Computed values

According to DFT (r2SCAN), YCoSn (space group P4/nmm) has a shear modulus of elasticity of 43 GPa and a Young's modulus of 108 GPa.
At the hybrid DFT (HSE06) level, MgZn2GaN3 (space group R3m, rhombohedral) shows a computed E_g^dir of 1.44 eV.